Simulation summary

crystal; symmetry; functional; remark; energy of mixing from Li2Cd2Ag and Li2Cd2Ti in the P4/m structure [meV/atom]
Li4Cd4TiAg; P4/m; PBEsol; doubtful: the cell and its end members may not have kept one structure; 54.51